{"formula": "Sc2BiO4Cl", "sg": "P4/mmm", "xc": "MACE-MPA-0 (machine-learned potential)", "formation energy per atom [eV per atom]": -2.6}
{"formula": "TiAl2", "sg": "Cmmm", "xc": "MACE-MPA-0 (machine-learned potential)", "formation energy per atom [eV per atom]": -0.4}
{"formula": "VNiF", "sg": "R3m", "xc": "PBE", "formation energy per atom [eV per atom]": -1.0}
{"formula": "monoclinic Bi2Sb2Se3Te3", "sg": "Pm", "xc": "PBE+D3(BJ)", "formation energy per atom [eV per atom]": -0.2}
{"formula": "monoclinic Nb2Sn2S5Se3", "sg": "Cm", "xc": "LDA", "formation energy per atom [eV per atom]": -0.8}
{"formula": "AgBiOTe", "sg": "P4/nmm", "xc": "PBEsol", "formation energy per atom [eV per atom]": -0.6}
{"formula": "rhombohedral AgLiCl2", "sg": "R-3m", "xc": "PBEsol", "formation energy per atom [eV per atom]": -1.1}
{"formula": "monoclinic InAlAsP", "sg": "Cm", "xc": "r2SCAN", "formation energy per atom [eV per atom]": -0.5}